Task: estimate the PBE+D3(BJ) result for a freestanding sheet of WSSe (remark: doubtful).
Answer: E_vac − E_CBM 3.24 eV

Q: What does HSE06+D3(BJ)-ATM give for a freestanding sheet of HfSe₂ (hafnium diselenide) (bilayer, 0° twist, Se over deeper-lying Se)?
A: The E_vac − E_CBM is 4.90 eV.

Task: estimate the optB88-vdW result for a freestanding sheet of SnBiSbTe₄ (180°-twisted bilayer, Te-on-Bi stacking) (remark: doubtful).
Answer: E_vac − E_CBM 4.73 eV

Q: What does SCAN give for a sheet of InGaS2 (two layers, parallel, S over a hollow) (remark: doubtful)?
A: The E_vac − E_CBM is 4.14 eV.

Q: What does PBE+D3(BJ) give for a freestanding sheet of GaSe (gallium selenide) (180°-twisted bilayer, Se-on-Ga stacking)?
A: The E_vac − E_CBM is 3.97 eV.

Task: estimate the LDA result for a freestanding sheet of InGaSe₂ (bilayer, parallel stacking, Se over Se) (remark: doubtful).
Answer: E_vac − E_CBM 4.77 eV

Q: What does PBE+D3(BJ) give for a freestanding sheet of Y₂Te₂Se?
A: The E_vac − E_CBM is 4.88 eV.

Task: estimate the r²SCAN+rVV10 result for a sheet of PbHgTe2.
Answer: E_vac − E_CBM 4.71 eV